- CoSi2 (Fm-3m), fluorite-type structure, under a constant hydrostatic tension of 2 GPa, in tension along [111], other stresses relaxed, stress and strain counted from the hydrostatic state: r2SCAN (remark: the structure may change to another form before the highest stress) enthalpy per atom at 22.5% tensile strain relative to zero strain 270.8 meV per atom